Task: estimate the one-shot HSE06 on r2SCAN+rVV10 orbitals and geometries result for an unsupported (001) nanosheet comprising 6 cationic layers of orthorhombic Pca21-HfO2 (P along [001], 1×2 supercell, 2 each of OH⁻ on the (+) polar surface and H⁺ on the (−) polar surface, Hf-site doping with 2 La plus 1 O vacancy per 52 Å² supercell, La in cation layer 1 counted from the (+) surface) (remark: the same calculation in r2SCAN+rVV10 missed its lab check; the doped film is only metastable with the dopants in the middle).
Answer: segregation energy from the film's middle (negative if favorable) -0.892 eV per La